DFT (PBEsol) run on carbon (C), nanosheet finished: work function φ = 4.31 eV
PBE0@PBE run on tetragonal niobium(III) nitride (NbN) in I41md, tantalum at the niobium position, 1 in 18 finished: calculated largest energy gap near the Fermi level = 1.521 eV, calculated E_gap (HOMO-LUMO) = 1.521 eV; vs measured: undoped NbN (phase not stated): band gap = 0 eV (a metal, no gap)